{"formula": "HgMnAs4O12", "sg": "P-31m", "xc": "r2SCAN+U", "modulus of rigidity (G) [GPa]": 54, "tensile modulus [GPa]": 144}
{"formula": "potassium zinc selenide (K2ZnSe2)", "sg": "#72", "xc": "r2SCAN+rVV10", "modulus of rigidity (G) [GPa]": 12, "tensile modulus [GPa]": 30}
{"formula": "AuTaO4", "sg": "P2/c", "xc": "r2SCAN meta-GGA", "modulus of rigidity (G) [GPa]": 61, "tensile modulus [GPa]": 162}
{"formula": "cobalt zinc antimonide (Co2ZnSb)", "sg": "#164", "xc": "r2SCAN meta-GGA", "modulus of rigidity (G) [GPa]": 17, "tensile modulus [GPa]": 45}
{"formula": "Ca4Be3(SeO4)F12", "sg": "#115", "xc": "r2SCAN+rVV10", "modulus of rigidity (G) [GPa]": 31, "tensile modulus [GPa]": 84}
{"formula": "copper aluminum telluride (CuAlTe2)", "sg": "#115", "xc": "r2SCAN+rVV10", "modulus of rigidity (G) [GPa]": 27, "tensile modulus [GPa]": 70}
{"formula": "intermetallic MnCo2Ir6", "sg": "#63", "xc": "r2SCAN meta-GGA", "modulus of rigidity (G) [GPa]": 150, "tensile modulus [GPa]": 382}
{"formula": "iron nickel silicide (FeNiSi)", "sg": "#62", "xc": "r2SCAN meta-GGA", "modulus of rigidity (G) [GPa]": 68, "tensile modulus [GPa]": 180}
{"formula": "Nb3I6F", "sg": "#64", "xc": "r2SCAN+rVV10", "modulus of rigidity (G) [GPa]": 7, "tensile modulus [GPa]": 19}
{"formula": "KBa3Sr4Ir4Ta4O24", "sg": "#111", "xc": "r2SCAN meta-GGA", "modulus of rigidity (G) [GPa]": 91, "tensile modulus [GPa]": 237}
{"formula": "Nb4MoO13", "sg": "P1", "xc": "r2SCAN meta-GGA", "modulus of rigidity (G) [GPa]": 68, "tensile modulus [GPa]": 179}
{"formula": "TaW2MoTcO15", "sg": "#2", "xc": "r2SCAN meta-GGA", "modulus of rigidity (G) [GPa]": 32, "tensile modulus [GPa]": 78}
{"formula": "RbNaCaLu4O8", "sg": "#13", "xc": "r2SCAN meta-GGA", "modulus of rigidity (G) [GPa]": 31, "tensile modulus [GPa]": 81}
{"formula": "intermetallic LiHg2", "sg": "#191", "xc": "r2SCAN meta-GGA", "modulus of rigidity (G) [GPa]": 9, "tensile modulus [GPa]": 24}
{"formula": "Mg7HfSn7GeF48", "sg": "#1", "xc": "r2SCAN meta-GGA", "modulus of rigidity (G) [GPa]": 27, "tensile modulus [GPa]": 55}
{"formula": "TiFeCoAl", "sg": "F-43m", "xc": "r2SCAN+rVV10", "modulus of rigidity (G) [GPa]": 152, "tensile modulus [GPa]": 368}
{"formula": "CuSc2SbTe2", "sg": "P2/m", "xc": "r2SCAN+rVV10", "modulus of rigidity (G) [GPa]": 31, "tensile modulus [GPa]": 78}
{"formula": "calcium magnesium selenide (CaMgSe2)", "sg": "#227", "xc": "r2SCAN+rVV10", "modulus of rigidity (G) [GPa]": 39, "tensile modulus [GPa]": 96}
{"formula": "intermetallic Fe2Al3", "sg": "#139", "xc": "r2SCAN meta-GGA", "modulus of rigidity (G) [GPa]": 101, "tensile modulus [GPa]": 239}
{"formula": "Co5NiPt2", "sg": "P2/m", "xc": "r2SCAN meta-GGA", "modulus of rigidity (G) [GPa]": 76, "tensile modulus [GPa]": 204}
{"formula": "Ba2Ti3TaAs4O2", "sg": "Pmma", "xc": "r2SCAN meta-GGA", "modulus of rigidity (G) [GPa]": 42, "tensile modulus [GPa]": 108}
{"formula": "ZrPd3", "sg": "P63/mmc", "xc": "r2SCAN meta-GGA", "modulus of rigidity (G) [GPa]": 70, "tensile modulus [GPa]": 186}
{"formula": "scandium titanium arsenide (Sc7TiAs8)", "sg": "#225", "xc": "r2SCAN meta-GGA", "modulus of rigidity (G) [GPa]": 64, "tensile modulus [GPa]": 157}
{"formula": "LaRhAsO", "sg": "P4/nmm", "xc": "r2SCAN meta-GGA", "modulus of rigidity (G) [GPa]": 44, "tensile modulus [GPa]": 115}
{"formula": "intermetallic CaSn3", "sg": "#221", "xc": "DFT (PBEsol)", "modulus of rigidity (G) [GPa]": 28, "tensile modulus [GPa]": 72}
{"formula": "CaAl2GeO6", "sg": "P-1", "xc": "r2SCAN meta-GGA", "modulus of rigidity (G) [GPa]": 78, "tensile modulus [GPa]": 198}
{"formula": "Ta6SeS", "sg": "#99", "xc": "r2SCAN+D4", "modulus of rigidity (G) [GPa]": 55, "tensile modulus [GPa]": 137}
{"formula": "ZrTi3Ru4", "sg": "Im-3m", "xc": "r2SCAN meta-GGA", "modulus of rigidity (G) [GPa]": 109, "tensile modulus [GPa]": 281}
{"formula": "InAl3S4", "sg": "P63/mmc", "xc": "r2SCAN+rVV10", "modulus of rigidity (G) [GPa]": 19, "tensile modulus [GPa]": 48}
{"formula": "Ni2CuB2", "sg": "P-3m1", "xc": "r2SCAN meta-GGA", "modulus of rigidity (G) [GPa]": 65, "tensile modulus [GPa]": 173}
{"formula": "sodium tantalum tungsten antimonide (NaTa6W7Sb2)", "sg": "#123", "xc": "r2SCAN meta-GGA", "modulus of rigidity (G) [GPa]": 51, "tensile modulus [GPa]": 138}
{"formula": "cesium rhodium aluminum telluride (CsRh8Al6Te2)", "sg": "#123", "xc": "r2SCAN meta-GGA", "modulus of rigidity (G) [GPa]": 55, "tensile modulus [GPa]": 134}